First-principles data

crystal & symmetry & system & method & remark & substitution energy [eV] \\
\hline
CaPdY2 & P4/mmm, no. 123 & Sc dopant on an Y site, 1 of 16 replaced & optB88-vdW & doubtful: it includes the strain energy of another functional's geometry & 0.2 \\
hexagonal SnTi3 & - & Ni dopant on a Sn site, 1 of 6 replaced & optB88-vdW & - & 1.1 \\
CaF2-type Al2Pt & - & Li dopant on a Pt site, 1 of 16 replaced & MS0 & doubtful & 3.6 \\
As2CuPd7 & I4/mmm, no. 139 & Ge dopant on an As site, 1 of 6 replaced & PBEsol & doubtful: it relaxed to a cell whose proportions differ from the given one's by over 8% & -0.3 \\
SnTe & Pnma, no. 62 & Al dopant on a Sn site, 1 of 16 replaced & LDA & doubtful: it includes the strain energy of another functional's geometry & 0.3 \\
MoN4TaW2 & P-6m2, no. 187 & C dopant on a N site (next to 3 Mo and 3 W), 1 of 16 replaced & PBEsol & - & 0.3 \\
MnNa2O7P2 & P-1, no. 2 & Cd dopant on a Na site (5-fold site), 1 of 8 replaced & r2SCAN & - & 3.7 \\
C2CsI3N2 & Pmmn, no. 59 & P dopant on a N site, 1 of 8 replaced & r2SCAN & - & 1.5 \\
CGeSi & I-4m2, no. 119 & P dopant on a Si site, 1 of 10 replaced & HSE06 & - & 1.1 \\
cubic spinel Ga2O4Zn & - & Ge dopant on a Zn site, 1 of 4 replaced & HSE06 & doubtful: it includes the strain energy of another functional's geometry & 3.0 \\
NbO8TiW2 & Pmm2, no. 25 & Ta dopant on a W site (site 2 of 2), 1 of 4 replaced & optB86b-vdW & doubtful: it includes the strain energy of another functional's geometry & -3.0 \\
AgInMg2Te4 & I-42m, no. 121 & Pb dopant on an In site, 1 of 5 replaced & MACE-MPA-0 (machine-learned potential) & - & 0.7 \\